Within r²SCAN, Al2InGa2As5 [Cm] is found to have a m_e* of 0.08 m0.
Within r²SCAN, Mg2Be4S3Se3 [P3m1] is found to have a m_e* of 0.65 m0.
Within r²SCAN, triclinic CsYIn2I2Br4 [P1] is found to have a m_e* of 0.65 m0.
Within r2SCAN+SOC, monoclinic KInSTe [Cc] is found to have a m_e* of 0.32 m0.
Within PBEsol, tetragonal CaPb4Se5 [I4/m] is found to have a m_e* of 0.21 m0.
monoclinic ordered YAgSe0.5S1.5 [Cm] was studied in r²SCAN (remark: doubtful), where its m_e* equals 0.87 m0.
K3AgBr3I [Cm] was studied in r²SCAN, where its m_e* equals 0.40 m0.
Within LDA, CaMgSe2 [R-3m] is found to have a m_e* of 0.40 m0.
Within r²SCAN, rhombohedral ordered PbS0.25Se0.5Te0.25 [R3m] (remark: doubtful) is found to have a m_e* of 0.16 m0.
Within HSE06, Pb2ZrHfO6 [R3m] is found to have a m_e* of 0.36 m0.
tetragonal Na2MgSiTe4 [I-42m] was studied in HSE06, where its m_e* equals 0.32 m0.
tetragonal BeZn4S5 [I-4m2] was studied in HISS, where its m_e* equals 0.25 m0.
trigonal Ba2CaSe3 [P-3m1] was studied in SCAN+rVV10, where its m_e* equals 0.41 m0.
trigonal sodium hexachlorotitanate [P-3m1] was studied in PBEsol (remark: doubtful), where its m_e* equals 1.88 m0.
Within LDA, tetragonal Cs4OBrI [I4mm] is found to have a m_e* of 0.36 m0.
monoclinic SrPb5Te6 [C2/m] was studied in rev-vdW-DF2, where its m_e* equals 0.16 m0.